First-principles data

formula & case & functional & quadrupole coupling eQVzz/h of ¹¹⁵In [MHz] & field-gradient asymmetry η & net spin on the atom (in its Voronoi cell) [electrons] & net s spin on the atom (in its PAW sphere) [electrons] & net p spin on the atom (in its PAW sphere) [electrons] & net d spin on the atom (in its PAW sphere) [electrons] \\
\hline
bixbyite In2O3 & Ir dopant on an In site, charge +2, spin 1, on the In site with 6 O at a mean 2.18 Å, about Ci symmetry, nucleus: In with 6 O at 2.10 to 2.37 Å, 3.37 Å from the atom with the most spin, mean of 2 alike & HSE06 hybrid DFT & -171 & 0.65 & 0.009 & 0.003 & 0.005 & 0.003 \\